Calculated properties

Task: estimate the optB88-vdW//rev-vdW-DF2 result for HCHO/ε-TaN(10-11) (N-terminated surface) (remark: the same calculation in rev-vdW-DF2 missed its lab check on binding energies).
Answer: G_ads (harmonic), 10 Pa, 200 °C -1.89 eV, G_ads (harmonic), 10 Pa, 300 °C -1.62 eV and G_ads (harmonic), 10 Pa, 400 °C -1.36 eV

Task: estimate the ωB97X-D3(BJ) result for gaseous Rh(chd)Br (chd: 1,3-cyclohexadiene).
Answer: total dipole moment 5.89 D

Q: What does DFT-HSE06 give for a near-interface Si vacancy at SiO2 on Si(001) (model 3) (3.4 Å into the Si from interface 1, at a site bonded to 4 Si, Fermi level at the VBM of Si, against Si) (remark: one site in one model; includes a wider rearrangement of the stack; not checked against measurements)?
A: The E_f (q = -1) is 4.43 eV and the E_f (q = -2) is 5.73 eV.

Task: estimate the RPBE on rescaled rev-vdW-DF2 geometries result for substitutional Ir at the Si site 1.4 Å below the Si-terminated (011) surface of MnP-type RhSi (axes b < a < c) (remark: the same calculation in rev-vdW-DF2 missed its lab check on pure metals).
Answer: reaction energy ΔE for host + Ir(s) → Ir-substituted host + Si(s) 3.01 eV and ΔE_seg (this site minus the equivalent site at 4.2 Å depth) -0.58 eV

Task: estimate the optB88-vdW on rev-vdW-DF2 geometries result for an ordered monolayer of the thiol C12H10S (R-SH → RS* + ½ H2, R = biphenyl-4-yl) on bare Co(0001) surface (3.17 molecules per nm², 1 per cell) (remark: not checked against measurements; uncertain by about 0.2 μB).
Answer: spin moment of the ferromagnetic slab after coating minus that before -0.9 μB per molecule

Task: estimate the r2SCAN-D4/SMD//B3LYP-D4 result for aqueous Mo-O scission with HF as the etching species (MoO2(OH)-OMoO2OH cluster for MoO3) (3 further explicit waters, etchant at 1 mol/L, a path on which the metal first binds the new group) (remark: this method missed its lab check; the change with temperature is unreliable; the metal has fewer neighbors than in many solids, so may react far more easily than its film; the metal may hold too few waters; ωB97M-V's barriers on metals are below measured ones; forms with a further bridge, which can be much lower, were left out).
Answer: per-bond log10 TST rate (rate in s⁻¹) for 1 M etchant at T = 80 °C 8.2

Q: What does HISS give for Ge on Ga's site with added H near the interface of amorphous HfO2 on amorphous InGaZnO4 (2.9 Å into the amorphous InGaZnO4 from interface 1) (remark: one site in one model; the glass itself may hold the carrier; includes a wider rearrangement of the stack; the same calculation in HSE06 missed its lab check)?
A: The +2/0 trap level above the valence band edge of amorphous InGaZnO4 is 3.47 eV.

Q: What does DFT-r2SCAN give for ZrN (zirconium nitride) (Fm-3m) (under a constant hydrostatic pressure of 4 GPa, in tension along [111], other stresses relaxed, stress and strain counted from the hydrostatic state) (remark: past the first instability in r2SCAN)?
A: The Cauchy stress at 22.5% tensile strain is 70.5 GPa, the Cauchy stress at 25% tensile strain is 76.5 GPa, the Cauchy stress at 27.5% tensile strain is 81.9 GPa, the Cauchy stress at 30% tensile strain is 86.7 GPa, the Cauchy stress at 32.5% tensile strain is 90.9 GPa and the Cauchy stress at 35% tensile strain is 94.5 GPa.

Task: estimate the HSE06//r2SCAN+rVV10 result for β-Si3N4(0001) with 6.0 NH2 and 6.0 NH per nm², after adsorbing 5.3 HF per nm² (1.50 nm² cell).
Answer: valence band maximum of the slab's upper half relative to vacuum -5.39 eV and conduction band minimum of the slab's upper half relative to vacuum -0.78 eV

Q: What does rev-vdW-DF2 give for CH3CH2I(a) → CH3CHI(a) + H(a) on the Mo(110) surface with a preadsorbed fluorine density of 10.7 atoms/nm² (1.12 nm² cell) (remark: not checked against measurements; the layer rearranges into a higher form than its reference, and a lower one may exist; an adsorbed state may be short-lived; the layer has a lower arrangement that the search missed)?
A: The reaction energy for separately adsorbed reactants and products is 0.10 eV.

Q: What does LDA on PBEsol geometries give for random substitution of aluminum by magnesium in Al (aluminum) (Fm-3m) (5.8 per 100 lattice sites)?
A: The density of states at the Fermi level is 0.40 states/(eV atom).

Q: What does r2SCAN with semicore states give for an In atom (bonded to 6 O at 2.15 to 2.30 Å) in a-In–Ga–Zn–O with cation ratio In:Ga:Zn = 1:2:1 (defect-free, quenched sample 6) (remark: such values missed their lab check, which had only other elements; a learned potential made the glass)?
A: The ¹¹⁵In quadrupolar coupling constant C_Q is 219 MHz.

Task: estimate the optB88-vdW//rev-vdW-DF2 result for chd adsorbed on Ir(111) precovered with 1.9 (EtCp) per nm² (1.61 nm² cell, chd: 1,3-cyclohexadiene) (remark: the same calculation in rev-vdW-DF2 missed its lab check on clean surfaces; the clean surface's cell may differ in width).
Answer: change in adsorbate binding energy from the clean surface (positive = weakened, negative = strengthened) 0.33 eV

Q: What does rev-vdW-DF2 give for Ni(CH2CHCH2)Cp adsorbed on Ni/Si-terminated NiSi(111) precovered with 1.9 (Cp) per nm² (1.54 nm² cell) (remark: this method missed its lab check on clean surfaces)?
A: The formation energy from gas-phase (allyl)(cyclopentadienyl)nickel is -1.98 eV.

Q: What does ωB97M-V/C-PCM//B3LYP-D4 give for the Br2-induced oxidation in water of the In–P linkage in an InCl2(H2O)–PH2 cluster representing InP (3 further explicit waters, etchant at 1 mol/L, multistep oxidation) (remark: this method missed its lab check; the change with temperature is unreliable; rough, as its top isn't a saddle; the metal has fewer neighbors than in many solids, so may react far more easily than its film; the metal may hold too few waters; ωB97M-V's barriers on metals are below measured ones)?
A: The per-bond log10 TST rate (rate in s⁻¹) for 1 M etchant at T = 80 °C is 10.1.

Q: What does HSE06 + transition-state theory with a kT/h prefactor give for an unsaturated bond on a Ge atom bonded to three other Ge atoms, close to the interface of GeO2 on Ge(001) (1.5 Å into the Ge from interface 2, total charge -1, reaction: Ge-H + H in a bond of the channel → bare Ge + H2) (remark: one path at one site in one model; the bonds that change differ from those named; may include a change elsewhere in the stack; the products have a lower arrangement; not checked against measurements)?
A: The log10 of the ZPE-corrected reverse rate constant in s⁻¹ at 125 °C is -3.6 and the log10 of the ZPE-corrected reverse rate constant in s⁻¹ at 400 °C is 3.4.

Q: What does binary-encounter-Bethe (BEB) theory on G0W0 levels//ωB97X-D3(BJ) give for gaseous PbI2 (name: lead diiodide) (remark: not checked against measurements; too low, as an outer core shell is left out)?
A: The k_iz (Maxwellian, T_e = 2 eV) is 1.3e-15 m³/s, the k_iz (Maxwellian, T_e = 3 eV) is 8.2e-15 m³/s, the k_iz (Maxwellian, T_e = 5 eV) is 4.1e-14 m³/s and the k_iz (Maxwellian, T_e = 10 eV) is 1.6e-13 m³/s.

Q: What does DFT-r2SCAN give for an O atom (neighbours Ga at 1.98 Å (which has 5 O), In at 2.15 Å (6 O), In at 2.17 Å (6 O), In at 2.25 Å (5 O); 2.03 Å from the defect) at an O vacancy holding one H (charge +1; as H on metal; the missing O was bonded to 2 In and 2 Ga; nearest metals Ga at 1.6 Å, In at 2.2 Å, In at 2.3 Å, Ga at 2.6 Å and Ga at 3.6 Å) in amorphous In-Ga oxide (In:Ga = 1:1) (remark: not checked against measurements; a learned potential made the glass; without the cell's charged background, about 0.2 eV higher per unit of positive charge; with the core hole its sign may differ)?
A: The initial-state O 1s core-level binding energy shift relative to the O average in the defect-free film is 0.24 eV and the initial-state contribution to the O 1s binding energy shift, referenced to the same atom with no defect present is 0.78 eV.

Q: What does optB86b-vdW on r2SCAN geometries give for a tantalum interstitial defect in ZrB2 (zirconium diboride) (P6/mmm) (remark: not checked against measurements; may not be converged with the cell's size)?
A: The E_sol(Ta) vs. bulk Ta is 13.03 eV.

Task: estimate the r2SCAN+rVV10 result for polar orthorhombic Hf0.5Zr0.5O2 (space group Pca2_1) with 6.25% of the cations replaced by Al and 3.12% of the anions replaced by Cl (stress-free, one quasi-random Hf15Zr15Al2O62Cl2 cell, uniform polarization reversal with oxygen crossing the cation planes, through Pbcm) (remark: not checked against measurements).
Answer: switching barrier E_b 132.3 meV per formula unit, end-point energy difference of the switching path (final minus initial) at fixed dopant arrangement 0.5 meV per formula unit and half the switched polarization along c 73.7 μC/cm²

Task: estimate the PBEsol ΔSCF on r2SCAN+rVV10 geometries result for a surface Zn atom (bonded to 3 O, and to F of the adsorbate; 1.4 Å below the adsorbate-free surface's top heavy atom) beside reacted ClF3 (split into ClF2 (on O and Zn) and F (on Zn)) on ZnO(0001) (wurtzite, hydroxylated, 5.6 bridging OH/nm²) (coverage 0.92 per nm²) (remark: its lab check passed, but had no case like this; the slab has an unscreened polarization field; the slab's own field lowers the top's lines by roughly 0.2 eV against the substrate's; its calibration, in a metal, may not carry over; other products may be lower).
Answer: Zn 2p3/2 core ionization energy (relative to the vacuum level of the surface with no adsorbate, calibrated using one experimental peak) 1024.39 eV

Q: What does binary-encounter-Bethe (BEB) theory on G0W0 levels//ωB97X-D3(BJ) give for gaseous Co(NH2)2 (name: diamidocobalt) (remark: not checked against measurements)?
A: The total electron impact ionisation cross-section at 70 eV is 9.95 Å², the total electron impact ionisation cross-section at 100 eV is 9.96 Å², the total electron impact ionisation cross-section at 200 eV is 8.48 Å², the total electron impact ionisation cross-section at 500 eV is 5.40 Å² and the total electron impact ionisation cross-section at 1000 eV is 3.41 Å².

Q: What does optB86b-vdW give for a bilayer of SnSSe (Se-Sn-S from the bottom) on PtSe2 in AbC BaC stacking (sites lettered from the bottom, anions in capitals, strained to a common lattice) (remark: not checked against measurements)?
A: The calculated energy gap is 0.51 eV.

Task: estimate the HSE06 on r2SCAN+rVV10 geometries result for wurtzite ZnS containing 16.7 at.% calcium relative to total cations (stress-free, one quasi-random Zn40Ca8S48 cell) (remark: this method missed its lab check).
Answer: calculated energy gap (counting any defect levels) 3.46 eV